Simulation summary

r²SCAN+DMFT on the frontier bands at 600 K predicts that aluminum vanadium oxide (AlVO₃) in #2 (bands: r2scan, kelvin: 600) has a single-axis instantaneous local moment (frontier-band DMFT) of 2 μ_B.
HSE predicts that half-Heusler ZrPdGe has an atomic volume of 19 A^3/atom.
r²SCAN+U+rVV10 predicts that KGdCuO3 in C2/m has a net spin moment of 0.0 μ_B/atom.
the relaxation of a second structure type (r²SCAN) predicts that Rh2P in Fm-3m has a change in DFT band gap on going to the rutile structure of 0.00 eV and a volumetric change ΔV/V on conversion to the rutile-type polymorph of 11.7 %.
As measured, Fe3Si2O8 (P21/c) has a density of 3.967 g/cm³ (laihunite, directly measured, natural mineral). HSE gives Fe3Si2O8 in P21/c a theoretical minimum direct band gap of 1.94 eV, a mass density of 4.09 g/cm^3 and an E_compound − E_competing phases of 62 meV per atom.
r²SCAN gives MgCoNi intermetallic in #38 a formation energy per atom of -0.1 eV/atom.
r²SCAN gives the (061) surface of Sc2Ni3Ge5 in Cmc21 (no spin) (remark: perhaps lowered by a distortion) a surface energy σ of 1.1 J m-2.
r²SCAN predicts that the (100) face of Co₃Ga₂Sn₂ intermetallic in #71 has a work function φ of 4.5 eV.
r²SCAN+rVV10 gives the (101) surface of Ag2InAlTe4 in I-4 a surface energy σ of 0.4 J m-2.
r²SCAN+rVV10 predicts that neodymium ruthenium silicide (NdRuSi₃) in #107 has a formation energy per atom of -0.7 eV/atom.
AFQMC on the volume (against r²SCAN+rVV10) predicts that Ga₂Se₂S in #44 has an auxiliary-field quantum Monte Carlo correction to the volume of -0.9 %.
r²SCAN gives tantalum vanadium carbide (Ta₂VC₂) in #166 a mass density of 12.21 g/cm^3, an E_compound − E_competing phases of 66 meV per atom, a cohesive energy per atom of 7.79 eV/atom and a density of states at the Fermi energy of 0.32 per eV per atom.